| formula | theory | remark | reaction energy relative to isolated adsorbed species, without coadsorbate interactions [eV] |
|---|---|---|---|
| surface reaction NH2N_ads → NHN_ads + H_ads on single-crystal Mo(321) | optB88-vdW//rev-vdW-DF2 | not checked against measurements | -0.59 |